First-principles data

LiV3O6(TeO3)2 (P-1) | r2SCAN meta-GGA | average Bader volume of Li 3.3 Å³ | average Bader volume of V 6.7 Å³ | average Bader volume of Te 16.1 Å³ | average Bader volume of O 14.5 Å³
CrAs3 (Im-3) | r2SCAN meta-GGA | average Bader volume of Cr 11.8 Å³ | average Bader volume of As 23.0 Å³
BiGa3In2 (#12) | r2SCAN meta-GGA | average Bader volume of In 27.6 Å³ | average Bader volume of Ga 21.2 Å³ | average Bader volume of Bi 34.9 Å³
NiZnNa2F6 (#14) | r2SCAN+U | average Bader volume of Na 8.0 Å³ | average Bader volume of Zn 8.4 Å³ | average Bader volume of Ni 8.7 Å³ | average Bader volume of F 13.5 Å³
UCdRbBr6 (#163) | r2SCAN+U | average Bader volume of Rb 30.7 Å³ | average Bader volume of Cd 17.3 Å³ | average Bader volume of U 23.1 Å³ | average Bader volume of Br 42.8 Å³
AlTc2Pa (#123) | r2SCAN meta-GGA | average Bader volume of Pa 18.4 Å³ | average Bader volume of Tc 19.8 Å³ | average Bader volume of Al 9.8 Å³
Pd7Tb3P4 (#12) | r2SCAN meta-GGA | average Bader volume of Tb 15.5 Å³ | average Bader volume of Pd 17.0 Å³ | average Bader volume of P 16.9 Å³
Ni10YCa (#47) | r2SCAN meta-GGA | average Bader volume of Ca 12.2 Å³ | average Bader volume of Y 14.0 Å³ | average Bader volume of Ni 13.4 Å³
RuCoP (#216) | r2SCAN meta-GGA | average Bader volume of Co 10.6 Å³ | average Bader volume of Ru 15.1 Å³ | average Bader volume of P 12.3 Å³
PdRb4Si2O7 (#2) | r2SCAN meta-GGA | average Bader volume of Rb 26.4 Å³ | average Bader volume of Pd 22.3 Å³ | average Bader volume of Si 2.9 Å³ | average Bader volume of O 17.5 Å³
NbNiMg30O32 (#123) | r2SCAN+U | average Bader volume of Mg 4.5 Å³ | average Bader volume of Ni 8.8 Å³ | average Bader volume of Nb 13.7 Å³ | average Bader volume of O 13.9 Å³
CoTi2Zr2 (#12) | r2SCAN meta-GGA | average Bader volume of Zr 19.0 Å³ | average Bader volume of Ti 16.6 Å³ | average Bader volume of Co 20.1 Å³
C8H24N4P4 (#88) | r2SCAN+rVV10 | average Bader volume of C 12.5 Å³ | average Bader volume of H 7.0 Å³ | average Bader volume of P 4.4 Å³ | average Bader volume of N 19.6 Å³
BaAlSi4O3N5 (Cmc21) | r2SCAN meta-GGA | average Bader volume of Ba 26.3 Å³ | average Bader volume of Al 3.6 Å³ | average Bader volume of Si 3.1 Å³ | average Bader volume of O 16.2 Å³ | average Bader volume of N 17.6 Å³
IrRhNb14 (#65) | r2SCAN meta-GGA | average Bader volume of Nb 16.9 Å³ | average Bader volume of Rh 19.8 Å³ | average Bader volume of Ir 22.5 Å³
AuCaSi (#62) | r2SCAN meta-GGA | average Bader volume of Ca 13.1 Å³ | average Bader volume of Au 27.2 Å³ | average Bader volume of Si 19.8 Å³